{"compound": "rhombohedral Ba2LaTaO6", "space_group": "R-3, no. 148", "method": "DFT (r2SCAN)", "remark": "doubtful", "m_h* (harmonic average over directions) [m_0]": 2.116}
{"compound": "trigonal SnPtS2Se2", "space_group": "P-3m1, no. 164", "method": "DFT (LDA)", "theoretical energy band gap [eV]": 0.00}
{"compound": "monoclinic SnReSe4", "space_group": "P2/m, no. 10", "method": "DFT (r2SCAN)", "remark": "doubtful: it includes the strain energy of another functional's geometry", "enthalpy of formation [eV/atom]": -0.23}
{"compound": "trigonal Ga8As7P", "space_group": "P3m1, no. 156", "system": "-2.4% biaxial strain parallel to (0001)", "method": "DFT (LDA)", "strain energy per atom [meV atom⁻¹]": 15.35, "avg. in-plane stress (+ = tension) [GPa]": -4.782}